First-principles data

gaseous Li(OH), name: hydroxolithium by binary-encounter-Bethe (BEB) theory on Hartree-Fock orbitals with an ωB97M-V threshold (remark: not checked against measurements) => total electron-impact ionization cross section at 70 eV 4.37 Å², total electron-impact ionization cross section at 100 eV 4.26 Å², total electron-impact ionization cross section at 200 eV 3.43 Å², total electron-impact ionization cross section at 500 eV 2.05 Å², total electron-impact ionization cross section at 1000 eV 1.25 Å²
amorphous oxide of Ga and Zn in the atomic ratio 1:1, O atom (bonded to 4 Zn; 3.04 Å from the defect) at an O vacancy (charge +2; the missing O was bonded to 2 Ga and 1 Zn; nearest metals Zn at 2.7 Å, Ga at 2.7 Å, Ga at 3.1 Å, Zn at 3.7 Å and Ga at 3.8 Å) by r²SCAN (remark: not checked against measurements; a learned potential made the glass; without the cell's charged background, about 0.2 eV higher per unit of positive charge; with the core hole its sign may differ) => O 1s XPS binding energy shift (initial-state approximation) referenced to the mean of all O sites in the defect-free film -0.19 eV, O 1s BE shift (initial state only, same atom, defective minus pristine) 0.00 eV